Calculated properties

r2SCAN gives Pb$_5$Se$_3$Te$_2$ in Immm, No. 71 (at 1 GPa) a maximum first-shell bond length around selenium of 3.161 Å and a change in cell volume of -2.030 %.